Computed values

* HfSiO4/Si(001) interface with a nearby oxygen vacancy, 0.4 Å from the upper (001) face of Si, interface 1, into amorphous HfSiO4: HSE06 (remark: one site in one model; one charge is only metastable; a lower structure may be missing; this method missed its lab check) thermodynamic charge-state transition energy (+2/+1) from the top of the silicon valence band -0.03 eV, thermodynamic charge-state transition energy (+2/0) from the top of the silicon valence band -0.04 eV
* interstitial Fe near the Si4O5N2/Si(001) interface, 0.2 Å into the Si from interface 2, bonded to 1 N + 4 Si at charge +2, bonded to 1 N + 5 Si at charge -1: HISS (remark: one site in one model; one charge is only metastable) thermodynamic charge-state transition energy (+1/0) from the top of the silicon valence band 1.56 eV
* interstitial O near the SiO2/Si(110) interface, interface 2, 1.2 Å deep in Si, 2 bonded Si neighbours when charged 0, 2 when charged -2: HISS (remark: one site in one model; one charge is only metastable; its rebonding leaves an atom further out short of a bond; a charge may be bound only by the small cell; the same calculation in HSE06 missed its lab check) thermodynamic charge-state transition energy (0/-1) from the top of the silicon valence band 4.32 eV
* Hf on Si's site near the interface of HfO2 on Si(001), 8.1 Å into the Si from interface 2, the lower (001) face of Si against HfO2, at a site bonded to 4 Si: r2SCAN (remark: one site in one model; one charge is only metastable; includes a wider rearrangement of the stack; its depth differs with its charge) thermodynamic charge-state transition energy (+2/+1) from the top of the silicon valence band -0.07 eV, thermodynamic charge-state transition energy (+2/0) from the top of the silicon valence band -0.30 eV, thermodynamic charge-state transition energy (+1/0) from the top of the silicon valence band -0.52 eV
* near-interface N vacancy with incorporated Cl in the Si3N4/Si(001) stack, located in Si, interface 1 at a distance of 0.1 Å: TASK (remark: one site in one model; one charge is only metastable; the defect moves or rebonds away from this site; includes a wider rearrangement of the stack; the same calculation in HSE06 missed its lab check) thermodynamic charge-state transition energy (+2/0) from the top of the silicon valence band -0.18 eV, thermodynamic charge-state transition energy (+1/0) from the top of the silicon valence band -0.33 eV, thermodynamic charge-state transition energy (0/-1) from the top of the silicon valence band 1.96 eV, thermodynamic charge-state transition energy (0/-2) from the top of the silicon valence band 1.68 eV